Computed values

Sc₃SnO (P4/mbm) | SevenNet-l3i5 (machine-learned potential) (remark: doubtful) | longitudinal speed of sound in a polycrystal 5.306 km/s | transverse speed of sound in a polycrystal 3.184 km/s | elastic Debye temperature 406.7 K
ZrTe2 (P63mc), As substituting for Te (site 2 of 2), 1 in 16 | PET-OMat-S (machine-learned potential) (remark: doubtful: it includes the strain energy of another functional's geometry) | substitution energy 0.9 eV
ZrTiPd (P4/nmm) | PET-OMAD-S (machine-learned potential) (remark: doubtful: it relaxed to a cell whose proportions differ from the given one's by over 8%) | shear modulus (Hill average) 46.31 GPa | Young's modulus (Hill average) 123.9 GPa | elastic constant C11 179.3 GPa | elastic constant C12 83.05 GPa | elastic constant C13 110.6 GPa | elastic constant C33 182.0 GPa
ScRh₄In₃ (C2/m) | HSE06 | computed band gap 0.0 eV
CaRhCu₄ (F4̄3m), neutral vacant Rh site, 24-atom cell, from the pure elements | r²SCAN+D3(BJ)-ATM | defect formation energy 1.0 eV
CsNaTe (1 0 0) surface (P4/nmm), 5.2 Å film | r2SCAN | ionization potential 3.1 eV
Mn₂Fe₂Co (0 1 0) surface (Fmmm), 7.9 Å film | WC | work function 4.7 eV
orthorhombic LaTaO₄, Pd incorporated on the Ta sublattice, 25% Pd | SOGGA (remark: doubtful: the cells may be in different spin or electronic states, so their differences needn't come from the stated change) | largest spin moment on one atom 0.461 μB